{"formula": "AlMeCl2 adsorbed on bare NiAl(110)", "case": "coverage 1.08 per nm², intact", "xc": "rev-vdW-DF2", "length of the shortest adsorbate-to-surface Al-Ni bond [angstrom]": 2.38}
{"formula": "Co(CO)₃(NO) on low-cristobalite SiO₂(101) with OSiMe3 and OH densities of 2.4 and 2.4 per nm², respectively", "case": "coverage 0.61 × 10¹⁴ cm⁻², molecular state", "xc": "HSE06-D3//r2SCAN+rVV10", "remark": "not checked against measurements; one of several forms of this termination", "adsorption energy, negative when adsorption is favourable [eV]": -0.52}
{"formula": "vacancy left by removing one Ru atom from the hcp Ru(101̄1) surface", "case": "unreconstructed surface, lowest-energy termination", "xc": "RPBE", "remark": "not checked against measurements", "energy of formation relative to the bulk [eV]": 1.14}
{"formula": "Al_Ti in the TiN(111)/m-HfO₂(001)/TiN(111) stack", "case": "6.3×10¹³ cm⁻² in the electrode's outermost atomic plane at interface 1, on a site with bonds to 1 Hf, 3 N and 1 O", "xc": "PBEsol", "remark": "one site in one model; the oxide holds a little charge at the Fermi level; only its sign was checked against measurements", "shift of the metal/oxide barrier for electrons (positive toward higher effective work function) [eV]": -0.01}
{"formula": "the gas-phase reaction [MoOF4]2 → 2 MoOF4", "xc": "a collision-limit estimate on PBE0-D3(BJ)", "remark": "not checked against measurements; at the collision or kT/h limit", "log10 of the upper limit to the high-pressure-limit rate constant (s⁻¹) at 200 °C": 13.0, "log10 of the upper limit to the high-pressure-limit rate constant (s⁻¹) at 300 °C": 13.1, "log10 of the upper limit to the high-pressure-limit rate constant (s⁻¹) at 400 °C": 13.1}
{"formula": "elementary step NH₂* + * → NH* + H* on Mo(111)", "xc": "harmonic transition-state theory on RPBE//rev-vdW-DF2", "log10 kf(200 °C) in s⁻¹": 2.8, "log10 kf(300 °C) in s⁻¹": 4.5, "log10 kf(400 °C) in s⁻¹": 5.8, "log10 of the reverse reaction rate per site in s⁻¹ at unit coverages and 300 °C": 3.2}
{"formula": "solid Ta2Cl10", "case": "molecular crystal, space group C2/m, 3 formula units per primitive cell", "xc": "rev-vdW-DF2", "mean distance between bonded tantalum and chlorine atoms [angstrom]": 2.382, "shortest Cl···Cl contact between neighboring molecules [angstrom]": 3.57, "shortest Ta···Cl contact between neighbouring molecules [angstrom]": 4.29}
{"formula": "bare Ru(0001) versus amorphous Si3N4 with 4.3 NH2 and 4.3 NH per nm²", "case": "initial uptake of bis(2,4-dimethylpentadienyl)ruthenium after the inhibitor aniline (100 Pa; a layer with a one-molecule gap in each cell wherever it stays), precursor at 10 Pa", "xc": "transition-state theory on optB88-vdW//r2SCAN+rVV10 (no better than guessing on published processes)", "remark": "r2SCAN+rVV10 missed its lab check on sticking probabilities; first steps on ideal surfaces, not a film's selectivity; one patch of a glass that a learned potential made; the slab has a lower form; this approach missed its lab check on selectivity; uptake on Ru(0001) may be too high", "log10 of the uptake rate ratio of Ru(0001) to Si₃N₄ at 150 °C": 10.4, "log10 of the uptake rate ratio of Ru(0001) to Si₃N₄ at 250 °C": 8.1, "log10 of the uptake rate ratio of Ru(0001) to Si₃N₄ at 350 °C": 6.8}
{"formula": "polar orthorhombic (Pca21) Hf0.5Zr0.5O2 with Sc on 12.5% of the cation sites and compensating vacancies on 3.12% of the O sites", "case": "(111) film at 0% biaxial strain, one quasi-random Hf14Zr14Sc4O62 cell, single domain, axis 1 the long one and 3 along the polarization as counted from fluorite", "xc": "PBEsol", "remark": "not checked against measurements", "second-order elastic constant C11 [GPa]": 315, "second-order elastic constant C22 [GPa]": 379, "second-order elastic constant C33 [GPa]": 389, "second-order elastic constant C23 [GPa]": 129, "second-order elastic constant C13 [GPa]": 103, "second-order elastic constant C12 [GPa]": 135}
{"formula": "Al(CH₃CH(CH₂)CH₃)F₂* → AlF₂* + CH₃CH(CH₂)CH₃* on the Al-terminated γ-TiAl(110) surface", "xc": "r2SCAN+rVV10//rev-vdW-DF2", "remark": "this method puts whole depositions too far uphill; the slab's lower magnetic state isn't used", "ΔE_rxn (species adsorbed separately) [eV]": 0.68}
{"formula": "gas-phase reaction [Sr(NH2)2]2 → 2 Sr(NH2)2", "xc": "a collision-limit estimate on ωB97M(2)//PBE0-D3(BJ)", "remark": "not checked against measurements", "log10 of the upper limit to the high-pressure-limit rate constant (s⁻¹) at 200 °C": -13.5, "log10 of the upper limit to the high-pressure-limit rate constant (s⁻¹) at 300 °C": -7.9, "log10 of the upper limit to the high-pressure-limit rate constant (s⁻¹) at 400 °C": -4.0}
{"formula": "F-43m phase of GaAs with S-for-As substitution at 6.25% of the As positions (doping level 1.4×10²¹ cm⁻³)", "case": "periodic charge-neutral doping, pristine r2SCAN lattice constants, SOC not included", "xc": "r2SCAN", "remark": "not checked against measurements", "impurity potential seen by electrons 0.41 eV from EC at a crystal momentum transfer of 1.11 Å⁻¹ (rms matrix element × V_cell) [eV Å³]": 50}
{"formula": "wet-etch reaction in which HF in water breaks the Si-Si bond of silicon modeled as a Si(SiH₃)F₂-SiH₃ cluster", "case": "2 additional explicit H₂O, etchant at 1 mol L⁻¹, associative reaction path", "xc": "ωB97M-V/SMD//B3LYP-D4", "remark": "this method missed its lab check; the change with temperature is unreliable", "Gibbs free energy barrier at 80 °C (largest rise from the reactants or any preceding minimum) [kJ/mol]": 98.7, "log10(k_Eyring/s⁻¹) per bond at 80 °C with 1 mol/L etchant": -1.7}
{"formula": "wurtzite Al0.75Sc0.25N with In on 12.5% of the cation sites", "case": "stress-free, one quasi-random Al30Sc12In6N48 cell, lowest unconstrained path found for polarization reversal in 48 formula units", "xc": "HSE06 on r2SCAN+rVV10 geometries", "theoretical band-gap energy (at the transition state) [eV]": 3.76}
{"formula": "second activated complex in the rupture of the Si–N bond of SiF₃–NHSi(OH)₃ (a cluster mimicking silicon nitride) by OH⁻ in aqueous medium", "case": "3 further explicit waters, etchant at 1 mol/L, associative path; at this point: Si-O forms", "xc": "B3LYP-D4/C-PCM", "internuclear distance of the scissile Si–N bond to the leaving group [angstrom]": 1.769, "modulus of the imaginary frequency ωi [1/cm]": 58, "Si-O distance (forming bond) [angstrom]": 2.466, "entering group–reaction centre–leaving group angle [degrees]": 86}
{"formula": "amorphous Ta2O5 with 4.7 OH per nm²", "case": "reaction O-H* + MoO2Cl2 → O-MoOCl2(OH)* at a full inhibitor layer of trimethoxy(propyl)silane (bound by Si(nPr)(OMe)3 + H* → SiC5H13O2* + CH4O; 1.6 per nm²), 1.27 nm² cell", "xc": "r2SCAN+rVV10", "remark": "one patch of a glass that a learned potential made; the slab has a lower form", "reacting H-O distance at the transition state (shorter of two) [angstrom]": 1.15, "larger reactive H-O separation at the transition state [angstrom]": 1.30, "Mo–O distance between the reacting atoms in the transition state [angstrom]": 2.12}
{"formula": "wz-GaN with a cation-site Sc concentration of 50%", "case": "(0001) film, -3% epitaxial strain, one Ga₂₄Sc₂₄N₄₈ SQS supercell", "xc": "HSE06 on r2SCAN+rVV10 geometries", "remark": "this method missed its lab check", "theoretical band-gap energy (counting any defect levels) [eV]": 4.23}
{"formula": "bilayer WSe₂ (0° twist, halfway between AbA BcB and AbA CaC)", "case": "P⊥ = 2 GPa, sites bottom → top, anions uppercase", "xc": "HSE06-D3(BJ) on r2SCAN+rVV10 geometries", "remark": "not checked against measurements; sensitive to the layer spacing, which this method didn't relax", "relative enthalpy ΔH with respect to AbA BcB stacking [meV per unit cell]": 41.68}
{"formula": "a (110) superlattice of rutile TiO2 and ZrO2", "case": "2 and 1 cation planes in turn, stress-free, space group P-1", "xc": "PBEsol", "remark": "not checked against measurements; the rutile cell can't hold a distortion that may lower it", "frequency of the lowest optical mode at Γ in the 36-atom cell without LO-TO splitting [1/cm]": 50, "highest zone-centre optical phonon frequency in the 36-atom cell without LO-TO splitting [1/cm]": 826}
{"formula": "Nb₄CoSi", "sg": "No. 124", "case": "at the r2SCAN equilibrium geometry", "xc": "PBEsol + Boltzmann transport with a constant mean free path", "remark": "the same calculation in r2SCAN missed its lab check", "nH(295 K) from the magnitude of the mean Hall coefficient [×10²² cm⁻³]": 4.36, "Hall mobility at 295 K normalized to a 1 nm mean free path [cm²/Vs]": 0.915}
{"formula": "cubic indium monophosphide", "sg": "No. 216", "case": "Pd substitutional on In (PdIn)", "xc": "r2SCAN+rVV10 with HSE06 band edges", "remark": "less sure for a partly filled d or f shell", "(+1/0) donor level above the valence band [eV]": 0.35, "(+1/0) donor level below the conduction band [eV]": 1.07, "(0/-1) acceptor level above the valence band [eV]": 0.71, "(0/-1) acceptor level below the conduction band [eV]": 0.70}
{"formula": "a free-standing (101) film of 5 cation layers cut from tetragonal (P42/nmc) Hf0.5Zr0.5O2", "case": "indexed on a 3.6 × 3.6 × 5.2 Å cell, Hf and Zr in alternate planes, with 1 H2O taken up on each face per 45 Å² cell", "xc": "one-shot HSE06 on r2SCAN+rVV10 orbitals and geometries", "remark": "the same calculation in r2SCAN+rVV10 missed its lab check", "surface energy γ (mean of both faces, relative to the crystal and free H2O at 0 K) [J/m²]": 0.61, "binding energy per adsorbed H₂O relative to the pristine film (negative for favorable binding) [eV]": -1.614}
{"formula": "sinoite (disilicon dinitride oxide)", "case": "F-vacancy pair (FO–VSi), charge -1, spin 1, about C1 symmetry, nucleus: Si with 1 O at 1.63 Å and 3 N at 1.69 to 1.74 Å, 1.69 Å from the atom with the most spin", "xc": "DD-PBE0 on HSE06 geometries", "net spin within the atom's Voronoi cell [electrons]": 0.007}
{"formula": "beta-gallium sesquioxide", "case": "In-H pair (In_Ga–Hᵢ), charge +1, at a 6-fold site of Ga, C1 symmetry, local vibrational mode: the 2nd highest of 3, a bend or wag of H across its bond to O", "xc": "RPBE at r2SCAN's lattice", "harmonic vibrational frequency (80-site supercell, single k-point) [1/cm]": 1240}
{"formula": "interstitial fluorine in amorphous indium gallium oxide (In:Ga = 1:2)", "case": "EF − E_CBM = 0, Δμ = 0 with respect to ½F₂", "xc": "DD-PBE0", "remark": "a learned potential made the glass; not checked against measurements", "standard deviation of the site-dependent formation energy for the charge state q = -1 [eV]": 0.29}
{"formula": "gaseous TaCl3", "case": "name: tantalum trichloride", "xc": "ωB97X-D3(BJ)", "remark": "a ground state's spin is unsure", "distance from central Ta to ligand Cl [angstrom]": 2.258, "smallest Cl–Ta–Cl bond angle [degrees]": 117, "largest Cl–Ta–Cl bond angle [degrees]": 122}
{"formula": "C", "sg": "Fd-3m", "case": "F on C's site, charge +1, no free-carrier scattering, 1e20 defects/cm³, 300 K, relaxation-time approximation", "xc": "HSE06 (partly with r2SCAN force constants) + T-matrix and Boltzmann transport", "remark": "the same calculation in r2SCAN missed its lab check on dopants that give free carriers; from a small supercell, whose images affect the defect strongly", "phonon frequency at 50% thermal conductivity accumulation [THz]": 5.2, "phonon mean free path Λ corresponding to a normalized cumulative thermal conductivity of 50% [nm]": 2000}
{"formula": "gas-phase dissociative electron attachment e⁻ + α-terpinene → C10H15 (SMILES C[C](C)C1=CC=C(C)CC1) + H⁻", "case": "parent molecule: 1-isopropyl-4-methyl-1,3-cyclohexadiene", "xc": "CCSD(T)//ωB97X-D3(BJ)", "remark": "not checked against measurements", "0 K thermochemical limit for the reaction [eV]": 2.63}
{"formula": "amorphous InGaZnO4 of low density (5.24 g/cm³)", "case": "O atom (bonded to 1 In and 3 Zn at 1.97 to 2.18 Å), defect-free, quenched sample 8", "xc": "HSE06 on r2SCAN geometries", "remark": "such values missed their lab check; a learned potential made the glass", "C_Q (e²qQ/h) of ¹⁷O [MHz]": 1.41}
{"formula": "gaseous HfCpF2", "case": "name: (cyclopentadienyl)difluorohafnium", "xc": "ωB97X-D3(BJ)", "shortest distance from the central hafnium atom to a ligand carbon atom [angstrom]": 2.455, "max. central atom-ligand distance d(Hf-C) [angstrom]": 2.508, "distance from central Hf to ligand F [angstrom]": 1.928, "∠Cp–Hf–F [degrees]": 123, "F–Hf–F angle [degrees]": 114}
{"formula": "SiCl₄/Si(111)-(2×2) adatom/rest-atom reconstruction (bare)", "case": "coverage 0.65 × 10¹⁴ cm⁻², molecular state", "xc": "RPA@PBEsol//r2SCAN+rVV10", "remark": "not checked against measurements; at best metastable, as a reacted form is lower in r2SCAN+rVV10", "adsorption energy, negative when adsorption is favourable [eV]": -0.39}
{"formula": "dissociation step *SiCl(CH₃)₂ → *SiClCH₃ + *CH₃ on the (111) facet of Ni", "xc": "optB88-vdW//rev-vdW-DF2", "remark": "the same calculation in rev-vdW-DF2 missed its lab check", "intrinsic activation energy of the surface step, from the adsorbed reactant [eV]": 0.62}